DFT results

When Rb2Mn3HfF12 (R-3m) is calculated with PBE+U, the unit-cell edge length a is 7.677 angstrom and the lattice parameter c is 20.00 angstrom.
When wurtzite mercury telluride is calculated with PBE, the wavenumber of the lowest-lying optical phonon at the Brillouin zone centre (negative if imaginary) is 18.23 cm^-1.